DFT results

ZrHf₄BN₄ [I4/m] was studied in AM05 (remark: doubtful: it includes the strain energy of another functional's geometry), where its excess enthalpy over a mechanical mixture of I4/m Hf₅BN₄ and I4/m Zr₅BN₄ equals 1.587 meV/atom.
HfZr4BN4 [Cm] was studied in SCAN+rVV10 (remark: doubtful: it includes the strain energy of another functional's geometry), where its excess enthalpy over a mechanical mixture of I4/m Hf₅BN₄ and I4/m Zr₅BN₄ equals 1.917 meV/atom.